Calculated properties

polar orthorhombic (Pca21) Hf0.5Zr0.5O2 with Al on 6.25% of the cation sites and compensating vacancies on 1.56% of the O sites, (111) film at -2% biaxial strain, one quasi-random Hf15Zr15Al2O63 cell by r²SCAN (remark: not checked against measurements; the polar phase is strongly distorted; linear only in small fields) => εr^S (static, mean) 30.6, static dielectric constant normal to the film at fixed strain 26.6, static k value along the long a-axis at fixed strain 19.7, constant-strain static dielectric constant, b-axis component 34.3, clamped static relative permittivity along the polar axis c 37.7
Ce-doped t-ZrO2 (P42/nmc, 12.5% Ce on cation sites), clamped to the polar phase's (001) plane at -2% biaxial strain, in its own lowest orientation, one quasi-random Zr28Ce4O64 cell by LDA (remark: the same calculation in r2SCAN+rVV10 missed its lab check) => εr^S (static, mean) 35.9, total (electronic + ionic) out-of-plane dielectric constant at fixed strain, with the fourfold axis normal to the film 23.5, ε_min^S (static, smallest principal value) 23.5, middle eigenvalue of the static dielectric tensor at fixed strain 40.3, highest principal component of the static clamped-strain permittivity 44.0
polar orthorhombic (Pca21) Hf0.5Zr0.5O2 with Y on 6.25% of the cation sites and compensating vacancies on 1.56% of the O sites, (001) film at +2% biaxial strain, one quasi-random Hf15Zr15Y2O63 cell by r²SCAN (remark: not checked against measurements) => εr^S (static, mean) 26.2, static dielectric constant normal to the film at fixed strain 27.7, mean optical dielectric constant 4.78, static k value along the long a-axis at fixed strain 21.4, constant-strain static dielectric constant, b-axis component 29.6, clamped static relative permittivity along the polar axis c 27.7
o-HfO2 (Pca2₁, polar) with 3.12% of O sites vacant and uncompensated, (111) film at -2% biaxial strain, Hf32O62 cell by r²SCAN (remark: not checked against measurements) => εr^S (static, mean) 20.7, static dielectric constant normal to the film at fixed strain 22.0, mean optical dielectric constant 5.06, static k value along the long a-axis at fixed strain 18.6, constant-strain static dielectric constant, b-axis component 22.3, clamped static relative permittivity along the polar axis c 21.3
La,Mo-codoped polar orthorhombic ZrO2 (Pca2₁) with 6.25% La and 3.12% Mo on the cation sites, stress-free, one quasi-random Zr29La2MoO64 cell by PBEsol => εr^S (static, mean) 29.7, static k value along the long a-axis at fixed strain 24.4, constant-strain static dielectric constant, b-axis component 32.9, clamped static relative permittivity along the polar axis c 31.9
perovskite CaTiO3 with 6 Sn for Ti in 8 formula units, one quasi-random cell, stress-free, space group P21, pseudocubic axes a ≤ b ≤ c, single domain at 0 K and fixed strain by LDA (remark: the same calculation in r2SCAN+rVV10 missed its lab check; r2SCAN+rVV10 overestimates undoped CaTiO3's permittivity) => Tr(ε_static)/3 24.1, εs along a 33.0, static κ along the b axis 19.4, zero-frequency relative permittivity for E ∥ c 19.9
anatase TiO2 co-doped with 1 N and 1 F on O sites per 8 formula units, lowest arrangement found, stress-free, space group Cmm2, the ideal anatase cell's axes a ≤ b, single domain at 0 K and fixed strain by PBEsol (remark: the same calculation in r2SCAN+rVV10 missed its lab check) => Tr(ε_static)/3 51.8, εs along a 58.1, static κ along the b axis 69.8, zero-frequency relative permittivity for E ∥ c 27.6
tetragonal (P42/nmc) ZrO2 with Al on 6.25% of the cation sites and compensating vacancies on 1.56% of the O sites, clamped to the polar phase's (111) plane at +2% biaxial strain, in its own lowest orientation, one quasi-random Zr30Al2O63 cell by PBEsol (remark: the same calculation in r2SCAN+rVV10 missed its lab check; the tetragonal cell is distorted, and is tetragonal only on average) => εr^S (static, mean) 42.9, static permittivity normal to the film at fixed strain, with its fourfold axis at about 55° to the film's normal 33.2, ε_min^S (static, smallest principal value) 20.2, middle eigenvalue of the static dielectric tensor at fixed strain 42.3, highest principal component of the static clamped-strain permittivity 66.2
monoclinic (P21/c) ZrO2 with Ba on 3.12% of the cation sites and compensating vacancies on 1.56% of the O sites, clamped to the polar phase's (001) plane at +3% biaxial strain, in its own lowest orientation, one quasi-random Zr31BaO63 cell by PBEsol (remark: not checked against measurements) => εr^S (static, mean) 21.5, clamped static ε⊥ with the long axis and the twofold axis in-plane 23.3, mean optical dielectric constant 5.25, ε_min^S (static, smallest principal value) 18.4, middle eigenvalue of the static dielectric tensor at fixed strain 22.6, highest principal component of the static clamped-strain permittivity 23.4
indium-doped tetragonal ZrO2 (space group P42/nmc) with In on 12.5% of its cation sites and compensating vacancies on 3.12% of its O sites, stress-free, one quasi-random Zr28In4O62 cell by r2SCAN+rVV10 (remark: this method missed its lab check) => εr^S (static, mean) 43.9, ε_min^S (static, smallest principal value) 20.5, middle eigenvalue of the static dielectric tensor at fixed strain 49.4, highest principal component of the static clamped-strain permittivity 61.6
P42/nmc-phase ZrO2 with 3.12% Al and 3.12% Y cation substitution, compensated by vacancies on 1.56% of the O sites, stress-free, one quasi-random Zr30AlYO63 cell by LDA (remark: the same calculation in r2SCAN+rVV10 missed its lab check) => εr^S (static, mean) 36.6, ε_min^S (static, smallest principal value) 22.1, middle eigenvalue of the static dielectric tensor at fixed strain 43.1, highest principal component of the static clamped-strain permittivity 44.6
polar orthorhombic (Pca21) Hf0.5Zr0.5O2 with Gd on 12.5% of the cation sites and compensating vacancies on 3.12% of the O sites, (111) film at +2% biaxial strain, one quasi-random Hf14Zr14Gd4O62 cell by r²SCAN (remark: not checked against measurements; the polar phase is strongly distorted; linear only in small fields) => εr^S (static, mean) 34.4, static dielectric constant normal to the film at fixed strain 33.6, static k value along the long a-axis at fixed strain 23.5, constant-strain static dielectric constant, b-axis component 31.9, clamped static relative permittivity along the polar axis c 47.7